{"formula": "Sr5Ca2Hf7(BO3)14", "sg": "R-3", "xc": "PBE0", "atomic volume [Å3/atom]": 11.9}
{"formula": "magnesium selenide MgSe", "sg": "P42/mnm", "xc": "a fit to the RPA's screening (on r2SCAN's bands)", "range-separation parameter of the model dielectric function [Å⁻¹]": 1.12}